Simulation summary

compound, space group, system, theory, remark, energy of substitution [eV]
Ag3 Br2 Cl2, P-1, "substitutional I on the Br site, substituted fraction x = 1/10", r2SCAN+SOC, doubtful: it includes the strain energy of another functional's geometry, 0.27
Ni7 Ti1, Fm-3m, "substitutional vanadium on the Ti site, substituted fraction x = 1/4", r2SCAN meta-GGA, -, 0.84
Si11 Sn1, Pm, "substitutional B on the Si site (site 6 of 11), substituted fraction x = 1/22", PET-MAD-S 1.6 (machine-learned potential), -, 0.79
Bi2 La3 S1, P-3m1, "substitutional C on the S site, substituted fraction x = 1/4", DFT (PBEsol), -, 5.09
In2 La6 N1 O1, Fm-3m, "substitutional Ge on the In site, substituted fraction x = 1/8", PET-MAD-S 1.6 (machine-learned potential), -, 0.17
lithium hexahydridoplatinate(IV) (Li2PtH6), Fm-3m, "substitutional Bi on the Pt site, substituted fraction x = 1/8", vdW-DF3-opt2, -, 6.87
MnCo2Al, Fm-3m, "Be substituting for Co, 1 in 16", r2SCAN meta-GGA, -, 0.10
Al3 As2 P1, P6_3mc, "substitutional Si on the As site (site 1 of 2), substituted fraction x = 1/16", DFT (PBEsol), doubtful, 2.01
Au3 Zn1, P-6m2, "substitutional Ga on the Zn site, substituted fraction x = 1/9", r2SCAN+D4+SOC, doubtful: it includes the strain energy of another functional's geometry, 0.00
2H-BaNiO3, P63/mmc, "Si substituting for O, 1 in 18", MS-PBEl, doubtful: it includes the strain energy of another functional's geometry, 1.21
ordered CaHf0.5Zr0.5Sb2, P2/m, "substitutional Bi on the Sb site (next to 3 Ca, 1 Hf and 2 Zr), substituted fraction x = 1/16", r2SCAN meta-GGA, -, 0.55
Cs2 I4 Te1, I4/mmm, "substitutional Sb on the Te site, substituted fraction x = 1/4", PET-OMat-S (machine-learned potential), -, 0.12
Hg3 Se2 Te1, Pmm2, "substitutional Sb on the Te site, substituted fraction x = 1/4", mBEEF, -, 0.89
CuAu-ordered CuInS2, P-4m2, "Fe substituting for In, 1 in 8", HSE06 hybrid DFT, -, 0.42
Ca1 Pd1 Si1, P2_1/c, "substitutional Co on the Pd site, substituted fraction x = 1/8", BEEF-vdW, doubtful: it includes the strain energy of another functional's geometry, 1.12
Ge4 La2 Mn1 Ni3, P-4m2, "substitutional In on the Ge site (site 1 of 3), substituted fraction x = 1/16", r2SCAN+rVV10, -, 0.80
Pb6 S7 Sn1, Immm, "substitutional Cl on the S site (site 4 of 4), substituted fraction x = 1/14", PET-OMAD-S (machine-learned potential), -, -0.39
InGa2P2As, P3m1, "Si substituting for As (site 2 of 2), 1 in 6", PET-OMat-S (machine-learned potential), -, 1.25
D019 WIr3, P63/mmc, "Ti substituting for Ir, 1 in 18", vdW-DF3-opt1, doubtful: it includes the strain energy of another functional's geometry, -0.55
Sb6 Se2 Te7, P1, "substitutional Sn on the Sb site (site 6 of 6), substituted fraction x = 1/12", r2SCAN+D3(BJ), doubtful: it includes the strain energy of another functional's geometry, -0.19
Sb4 Se3, C2/m, "substitutional Cl on the Se site (site 3 of 3), substituted fraction x = 1/18", r2SCAN+D3(BJ), -, -0.10
ordered VW0.5Mo0.5Si4, P2/m, "substitutional Bi on the Si site (next to 1 Mo, 5 Si, 2 V and 2 W), substituted fraction x = 1/16", r2SCAN meta-GGA, -, 3.50
Ge2Si3C3, Pm, "In substituting for Ge (site 2 of 2), 1 in 8", r2SCAN+SOC, doubtful: it includes the strain energy of another functional's geometry, -0.28
L10 VIr, P4/mmm, "substitutional Nb on the Ir site, substituted fraction x = 1/16", r2SCAN+rVV10, -, 0.95
stannite-type Cu2HgSnTe4, -, "substitutional Ni on the Sn site, substituted fraction x = 1/4", HSE06 hybrid DFT, doubtful: it includes the strain energy of another functional's geometry, 1.18
Ge1 Sb2 Se2 Te2, Cm, "substitutional I on the Te site (next to 3 Sb), substituted fraction x = 1/12", HSE06 hybrid DFT, doubtful: it includes the strain energy of another functional's geometry, 0.56
Ag1 Al6 Cu3, P3m1, "substitutional Zn on the Cu site (site 1 of 3), substituted fraction x = 1/12", r2SCAN+SOC, -, 1.09
ordered HgSe0.5Te0.5, P3m1, "substitutional I on the Te site (site 1 of 3), substituted fraction x = 1/9", WC, -, -0.01
Ga4Al2P3Sb3, P3m1, "In substituting for Ga (site 4 of 4), 1 in 12", r2SCAN+D3(BJ), -, -0.11
orthorhombic ZnSiN2, Pna21, "V substituting for Si, 1 in 8", DFT (PBEsol), -, 1.97
B1 C3 Hf4, Pm-3m, "substitutional O on the B site, substituted fraction x = 1/4", SevenNet-0 (machine-learned potential), -, -5.20
Pd2 Se3 Tl1, P-3m1, "substitutional Cu on the Pd site (6-fold site), substituted fraction x = 1/12", HSE06 hybrid DFT, doubtful: it includes the strain energy of another functional's geometry, 1.83